[DFT-PBEsol] C2MoZr (P4/mmm): near-Fermi-level density of states (DOS, window half-width ≈ 0.2 eV) = 0.416 states/eV per atom, mean magnitude of the group velocity on the Fermi surface = 6.362 10⁵ m/s
[DFT (LDA)] GeNi4Sn (P-6m2), at p = 7.5 GPa: near-Fermi-level density of states (DOS, window half-width ≈ 0.2 eV) = 0.583 states/eV per atom
[revPBE] Ge2NbSi2Ti (F222), under uniaxial strain of +1% in the [010] direction: near-Fermi-level density of states (DOS, window half-width ≈ 0.2 eV) = 0.281 states/eV per atom
[rev-vdW-DF2] NbSTe (P-3m1): near-Fermi-level density of states (DOS, window half-width ≈ 0.2 eV) = 0.750 states/eV per atom
[DFT-PBE] Al2Ni3Sb2 (Cm): near-Fermi-level density of states (DOS, window half-width ≈ 0.2 eV) = 0.420 states/eV per atom
[LDA (VWN)] AuNiSn8 (C222): near-Fermi-level density of states (DOS, window half-width ≈ 0.2 eV) = 0.397 states/eV per atom
[DFT-r2SCAN] NbPt2S2Te4 (P3m1), -1% biaxial strain in the (0001) plane: near-Fermi-level density of states (DOS, window half-width ≈ 0.2 eV) = 0.536 states/eV per atom
[DFT-PBEsol] NiSi (P213), on the lattice of IrSi: near-Fermi-level density of states (DOS, window half-width ≈ 0.2 eV) = 0.402 states/eV per atom
[DFT-r2SCAN] Al5Cu2IrNi2 (Cm), (001) biaxial strain, ε = -2%: near-Fermi-level density of states (DOS, window half-width ≈ 0.2 eV) = 0.346 states/eV per atom
[DFT (LDA)] WP2 (C2/m), +2.4% uniaxial strain along [001], other dimensions held: near-Fermi-level density of states (DOS, window half-width ≈ 0.2 eV) = 0.249 states/eV per atom, energy relative to the unstrained structure = 10.03 meV/atom, σ (uniaxial, tension positive) = 9.229 GPa
[DFT-r2SCAN] Se4SnW (P2/m), at p = 3 GPa: near-Fermi-level density of states (DOS, window half-width ≈ 0.2 eV) = 0.359 states/eV per atom
[AM05+U] F3HgMg (Pm-3m): near-Fermi-level density of states (DOS, window half-width ≈ 0.2 eV) = 0.426 states/eV per atom